DFT results

transition-state theory on rev-vdW-DF2//r2SCAN+rVV10 (no better than guessing on published processes) predicts that the initial uptake of MoOCl4 after the inhibitor pyridine (100 Pa; a layer with a one-molecule gap in each cell wherever it stays) on bare TiN(100) versus amorphous SiO2 with 4.1 OH per nm² (precursor at 10 Pa) (remark: this method missed its lab check on sticking probabilities; first steps on ideal surfaces, not a film's selectivity; one patch of a glass that a learned potential made; the slab has a lower form; this approach missed its lab check on selectivity; uptake on TiN(100) may be too high) has a log10 of the uptake rate on TiN(100) over that on SiO2 (250 °C) of 2.3 and a log10 of the uptake rate on TiN(100) over that on SiO2 (550 °C) of 3.2.
r2SCAN predicts that P21/c Hf0.5Zr0.5O2 with 3.12% of the cations replaced by Ca, charge-balanced by O vacancies at 1.56% site concentration (on a (001) polar-phase template at -2% epitaxial strain, in its own energetically favored orientation, one Zr16Hf15CaO63 quasirandom configuration) (remark: not checked against measurements) has a mean static permittivity (at fixed strain) of 17.8, a static permittivity normal to the film (at fixed strain, with its long axis along the film's normal and its twofold axis in the film's plane) of 15.4, a mean optical permittivity of 4.67, a lowest principal static permittivity (at fixed strain) of 15.0, a middle principal static permittivity (at fixed strain) of 18.9 and a highest principal static permittivity (at fixed strain) of 19.5.
r2SCAN predicts that an O atom (bonded to 2 In and 1 Zn; 2.90 Å from the defect) (the lower in shift of 2 such) at an O vacancy (charge 0; the missing O was bonded to 1 In, 2 Ga and 1 Zn; nearest metals In at 1.2 Å, Ga at 1.7 Å, Ga at 2.3 Å, Zn at 2.6 Å and In at 3.6 Å) in InGaZnO4 quenched into the amorphous state at 270 K ps⁻¹ (remark: not checked against measurements; a learned potential made the glass; with the core hole its sign may differ) has an initial-state O 1s binding-energy shift (relative to its element's mean in the defect-free film) of -0.33 eV and an initial-state O 1s binding-energy shift (relative to the same atom without the defect) of 0.14 eV.
r2SCAN + spin-orbit coupling + Boltzmann transport with a constant relaxation time predicts that C14 Laves phase CsNa2 (DFT-r2SCAN optimised crystal structure) (remark: the same calculation in r2SCAN missed its lab check on Hall coefficients for a constant mean free path) has an ordinary weak-field Hall coefficient at 295 K (negative if electron-like) (field along a) of -6.92 ×10⁻¹⁰ m³/C, an ordinary weak-field Hall coefficient at 295 K (negative if electron-like) (field along c) of 1.99 ×10⁻¹⁰ m³/C and an ordinary weak-field Hall coefficient at 295 K (negative if electron-like) (averaged over directions) of -3.95 ×10⁻¹⁰ m³/C.
r2SCAN+rVV10//rev-vdW-DF2 predicts that the reaction Nb(cyclo[CCHCHCHCH])(Cp)* → Nb(Cp)* + cyclo[CCHCHCHCH]* on Si-terminated NbSi2(10-12) (remark: this method puts whole depositions too far uphill; the surface itself rearranges) has a reaction energy (each species adsorbed separately) of -0.98 eV.
r2SCAN on r2SCAN+rVV10 geometries predicts that a surface O atom (bonded to H and Hf, and to Al of the adsorbate; donating an H bond to O; 1.3 Å below the adsorbate-free surface's top heavy atom) beside intact adsorbed AlEt3 on a-HfO2 (6.7 OH/nm²) (adsorbed at a surface density of 0.84 × 10¹⁴ per cm²) (remark: one small patch, and a learned potential made the glass) has a Bader charge of O (ground state) of -1.43 e and a Bader charge of O (with the core hole, counting its charge) of -0.88 e.
PBE0-D3(BJ)/SMD//B3LYP-D4 gives HF attack on a Si(OH)F2-OSi(OH)3 cluster representing SiO2 with Si–O bond rupture in aqueous medium (3 added explicit waters, c(etchant) = 1 mol/L, along the associative path) (remark: this method missed its lab check) a Gibbs energy barrier at 25 °C (largest rise from the reactants or any minimum reached first) of 31.5 kJ/mol and a log10 of the Eyring rate per bond in s⁻¹ (25 °C, 1 mol/L of etchant) of 7.3.
LAK ΔSCF on r2SCAN geometries gives the O atom (of those within 4 Å) whose 1s level changes most at interstitial H (charge -1) in Ga-Zn-O in the amorphous phase (Ga:Zn at. ratio 5:1) (remark: not checked against measurements; a learned potential made the glass; some sites include a lasting rearrangement of the glass; most sites probably have a lower form) a scatter (1σ) of the core-level O 1s binding-energy shift (over 8 sites) of 0.24 eV.
DD-PBE0 on HSE06 geometries predicts that a N atom occupying an O lattice site in alpha-Al2O3 (space group R-3c) (charge 0, spin 1/2, about C2 symmetry, nucleus: O with 4 Al at 1.86 to 2.02 Å, 2.69 Å from the atom with the most spin, mean of 2 alike) has an isotropic ¹⁷O hyperfine coupling a of -15.2 MHz, an axial ¹⁷O hyperfine coupling b (A∥ = a + 2b) of -6.32 MHz, a quadrupole coupling eQVzz/h of ¹⁷O of 2.41 MHz and a net spin on the atom (in its Voronoi cell) of 0.036 electrons.
r2SCAN gives N at the coincidence boundary between W (001) and TiN (001) (A = 0.80 nm² per solute, coincidence lattice of 8:9 surface meshes, azimuthal rotation 45°, TiN strained by -0.2% and -0.2%) (remark: this method missed its lab check; an idealized interface, with no sites tried inside the TiN) a Rice-Wang change in the work of separation per solute atom (negative if embrittling) (solute on the TiN fracture surface) of 3.05 eV and a change in the work of separation per area (solute on the TiN fracture surface) of 0.61 J/m².
ωB97M-V//ωB97X-D3(BJ) gives the gas-phase dissociation In(MeCp)Me⁻ (rearranged) → In(MeCp) + CH3⁻ (remark: not checked against measurements) a dissociation energy at 0 K of 1.96 eV.
r2SCAN gives Si (space group Fd-3m) (under [100] uniaxial compressive stress) a stiffness of the softest long-wavelength acoustic wave (at 16% compressive strain) of 14.1 GPa.